clean Ni(111) surface, surface Ni atom (bonded to H and 9 Ni; level with the adsorbate-free surface's top heavy atom; one of 2 alike) beside reacted EtSH (split into C2H5S (on Ni) and H (on Ni)), at a coverage of 1.20/nm² | RPBE ΔSCF on r2SCAN+rVV10 geometries (remark: its lab check passed, but had no case like this; its calibration, in a metal, may not carry over; other products may be lower; about the mean of a spin-split line) | BE(Ni 2p3/2) relative to the Fermi edge with single-line experimental calibration 851.89 eV
bare NiSi(010), in the setting Pnma, whose b is the shortest axis, surface Ni atom (bonded to 6 Si, and to Hf of the adsorbate; 1.3 Å below the adsorbate-free surface's top heavy atom; one of 2 alike) beside reacted HfI4 (split into HfI2 (on Ni and Si), I (on Ni) and I (on Si)), coverage 0.89 per nm² | r2SCAN ΔSCF on r2SCAN+rVV10 geometries (remark: its lab check passed, but had no case like this; the thin slab distorts; the surface is metastable, as it has a lower form; its calibration, in a metal, may not carry over; other products may be lower) | BE(Ni 2p3/2) relative to the Fermi edge with single-line experimental calibration 853.18 eV